First-principles data

According to LDA, a sheet of HfSSe (P3m1) (3 layers) (remark: doubtful) has an electron affinity χ of 5.3 eV.

According to vdW-DF-C09, v(Ta)× in MoTaS₃Se (P3m1, #156) (24-site supercell) has a DOS within ~0.4 eV of E_F of 0.305 states/eV per atom.

At the PBEsol level, V2TaNbO8 (C222) shows a net spin moment of 0.3 μB/atom.

At the PBE level, Hg₃SSeTe (11-20) (P3m1, #156) (8.9 Å thick film) shows an average nearest-neighbor distance ⟨d_NN⟩ of 2.609 angstrom, an extent of the slab's atomic coordinates along the surface normal of 7.785 angstrom and a shortest interatomic distance d_min of 2.500 angstrom.

At the PBEsol level, SbGe₂ (P2, #3) shows a mean Ge–neighbor distance (6 nearest neighbors) of 2.799 angstrom.

At the HSEsol level, AlPS₄ (100) (I-4, #82) (11.1 Å thick film) shows an ionisation energy of 7.2 eV.

According to PBEsol, MoHfN₂ (P3m1, #156) has a unit cell dimension a of 2.975 angstrom and a unit cell dimension c of 5.500 angstrom.

At the rSCAN level, WNbSe3Te (P3m1) shows a DOS within ~0.4 eV of E_F of 0.434 states/eV per atom.